Within r²SCAN molecular dynamics, the recoil ejection of GaF from the surface of rearranged form of bare β-Ga2O3(010), then modified (O replaced by 2 F: 0.7 per nm²) (outward-normal kick to the whole GaF group incl. shared ligands, 3 Ga-O and 1 F-Ga bonds to the surface, Ga 0.53 Å below the highest atom, 1.37 nm² cell, 0 K, one trajectory, 16.23 eV recoil) is found to have a GaF displacement along the outward normal at t = 9.01 fs of 0.520 Å, a GaF displacement along the outward normal at t = 19.04 fs of 1.05 Å, a GaF displacement along the outward normal at t = 29.08 fs of 1.51 Å, a GaF displacement along the outward normal at t = 41.99 fs of 2.03 Å, a GaF displacement along the outward normal at t = 55.82 fs of 2.52 Å and a GaF displacement along the outward normal at t = 71.67 fs of 3.03 Å.